Br1 Li1 [P6_3/mmc]
functional: RPBE+D3
electron band mass: 0.37 m_e

ordered CuI0.25Cl0.75 [P-43m], -3% biaxial strain in (111), no Poisson relaxation
functional: GLLB-SC
electron band mass: 0.27 m_e

Al1 Bi1 O3 [I4/mcm]
functional: SCAN
electron band mass: 0.23 m_e

Al1 B1 Ga2 N4 [Pmm2]
functional: r²SCAN+D4
electron band mass: 0.30 m_e